Simulation summary

We ran r2SCAN, for the best-conducting or the mean polarisation on YCu (Pm-3m) and found that its lowest plasmon energy (best-conducting or mean polarization) is 10.30 eV.